Computed values

CuTiZrS4 [Imma], neutral Cu vacancy, 28-atom cell, from the pure elements; MACE-MPA-0 (machine-learned potential); E$_f$ 0.1 eV
Na$_2$SrSnCl$_6$ [R3, rhombohedral], $\mathrm{V_{Cl}}^{0}$ (site 1 of 2), 30 atoms per supercell; HISS; theoretical width of the largest electronic gap close to E$_F$ 2.583 eV; theoretical highest occupied to lowest unoccupied eigenvalue gap 1.756 eV; total spin magnetic moment of the cell 1 μB; largest single-site spin moment (m$_{max}$) 0.325 μB
Sc$_3$Pd$_2$Ga$_4$ [P$\bar{6}$, hexagonal]; GGA-PBEsol; mean atomic volume 17 Å^3/atom
Ta$_2$NbC$_3$ [Cmcm, orthorhombic]; MACE-MPA-0 (machine-learned potential) (remark: without LO-TO splitting); maximum zone-center phonon frequency (no LO-TO splitting) 610 cm-1
CsCrSe$_2$ [R$\bar{3}$m, rhombohedral], $\mathrm{P_{Se}}$, 1 in every 14 substituted; PBEsol+DMFT; largest lasting magnetic moment of any d shell in the paramagnetic regime 3.325 μB; largest instantaneous d-shell moment m$_{inst}$ 3.516 μB
MgPdAu$_6$ (100) [I4/mmm, tetragonal], film thickness 10.0 Å; HSE06; theoretical electronic band gap 0.0 eV
K2NiF4-type Ca$_2$SiO$_4$ (100), film thickness 8.9 Å; r2SCAN+D3(BJ); surface energy σ 1.6 J/m2
Y$_3$Au$_2$Zn [P4/mmm, tetragonal]; GGA-PBEsol; frequency of the lowest Γ-point optical mode (negative values denote imaginary frequencies) 50.01 cm-1
ordered SnS$_{1.25}$Te$_{0.75}$ [P3m1, trigonal], $\mathrm{Cl_{S}}$ (site 4 of 5), 1 in every 15 substituted; HSEsol; density of electronic states g(E) within roughly 0.4 eV on either side of the Fermi level 0.276 states/eV per atom
CsYHgSe$_3$ (110) [Cmcm, orthorhombic], film thickness 12.2 Å; r²SCAN; ionisation energy 5.4 eV
ordered CdS$_{0.875}$Se$_{0.125}$ [Pmm2, orthorhombic], $\mathrm{Cd_{i}}^{0}$, 32-atom host supercell, chemical potentials taken from the elemental phases; LDA (remark: doubtful: it includes the strain energy of another functional's geometry); E$_f$ 2.2 eV
CuI, neutral I-on-Cu antisite in a sheet, 36-atom cell; optPBE-vdW (remark: doubtful: a label or description may not fit the structure that was computed); work function Φ 5.1 eV
LaY3Ag4O4 [I4mm]; SevenNet-l3i5 (machine-learned potential); mean atomic volume 20 Å^3/atom
MnZnCr$_4$S$_8$ [F$\bar{4}$3m, cubic]; HSE06; theoretical width of the largest electronic gap close to E$_F$ 1.862 eV; theoretical highest occupied to lowest unoccupied eigenvalue gap 1.862 eV; largest single-site spin moment (m$_{max}$) 4.395 μB
Sc3Ga [Pm-3m], (311) surface, 7.8 Å film; HSE12s; theoretical electronic band gap 0.0 eV
ZrCrAlC [P$\bar{6}$m2, hexagonal]; MACE-MPA-0 (machine-learned potential); C$_{44}$ 118.8 GPa; Poisson's ratio (Voigt–Reuss–Hill average) 0.265; v$_L$ (polycrystal) 7.030 km/s; aggregate shear-wave velocity V$_S$ 3.975 km/s; Debye temperature from elastic constants 548.0 K
BaSrInGaO$_5$ [Cm, monoclinic]; HSE06; theoretical electronic band gap 3.0 eV
Ca$_2$BiSb (11$\bar{2}$0) [R3m, rhombohedral], film thickness 4.9 Å; r²SCAN; surface energy σ 0.7 J/m2
Cu$_2$P, (111)-cut slab, t ≈ 12 Å, outermost Cu atoms replaced with Au; GGA-PBEsol; density of electronic states g(E) within roughly 0.2 eV on either side of the Fermi level 0.445 states/eV per atom
cinnabar (HgS) [P3221], Te substituting for S, 1 in 12; r2SCAN+D3(BJ) (remark: doubtful: two programs disagree under rev-vdW-DF2); length of lattice vector a 4.238 angstrom
Ru$_6$Ge$_2$Si [P$\bar{6}$2m, hexagonal]; PBEsol+SOC; density of electronic states g(E) within roughly 0.4 eV on either side of the Fermi level 1.193 states/eV per atom
TaMnGa$_2$ [P4/mmm, tetragonal], $\mathrm{V_{Ga}}^{0}$, 32 atoms per supercell; r²SCAN; density of electronic states g(E) within roughly 0.4 eV on either side of the Fermi level 0.472 states/eV per atom; spin polarization near the Fermi level -14.05 %; largest single-site spin moment (m$_{max}$) 3.639 μB
Sc$_6$MgZnO$_2$ [Fm$\bar{3}$m, cubic]; GGA-PBEsol; mean atomic volume 17 Å^3/atom
Fe$_6$Ga$_2$N [P4/mmm, tetragonal], substitutional vanadium impurity at the Fe site (12-fold site), 1 in every 24 substituted; GGA-PBEsol (remark: doubtful); density of electronic states g(E) within roughly 0.4 eV on either side of the Fermi level 0.959 states/eV per atom; spin polarization near the Fermi level -19.94 %; total spin magnetic moment of the cell 28.97 μB; largest single-site spin moment (m$_{max}$) 2.364 μB
YMoO$_4$ [I4$_1$/amd, tetragonal]; GGA-PBEsol; heat of formation -2.6 eV atom⁻¹
ordered InP$_{0.25}$As$_{0.75}$ (010) [Pmn2$_1$, orthorhombic], film thickness 17.1 Å; HISS; theoretical electronic band gap 1.5 eV
Hf$_5$Te$_4$ [I4/m, tetragonal], $\mathrm{Mo_{Hf}}$ (12-fold site), 20% Mo-doped; GGA-PBEsol; density of electronic states g(E) within roughly 0.4 eV on either side of the Fermi level 0.490 states/eV per atom
Be$_2$CdHgTe$_4$ [I$\bar{4}$, tetragonal], $\mathrm{V_{Te}}^{0}$, 40 atoms per supercell; r²SCAN; largest host-atom relaxation distance 1.678 angstrom
MgMnF$_4$ (001) [C2/c, monoclinic], film thickness 7.3 Å; HISS; theoretical electronic band gap 6.3 eV
Na$_2$ZnSnSSe$_3$ [Cm, monoclinic]; MACE-MPA-0+D3(BJ) (machine-learned potential); mean atomic volume 25 Å^3/atom
C54 TiGe2 [Fddd], (001) surface, 6.5 Å film; GGA-PBEsol; work function Φ 4.1 eV
Mo$_2$CoNi [I4/mmm, tetragonal], $\mathrm{B_{i}}^{0}$, 32 atoms per supercell; GGA-PBEsol; density of electronic states g(E) within roughly 0.4 eV on either side of the Fermi level 0.949 states/eV per atom; spin polarization near the Fermi level 0.33 %; total spin magnetic moment of the cell 2.394 μB; largest single-site spin moment (m$_{max}$) 0.575 μB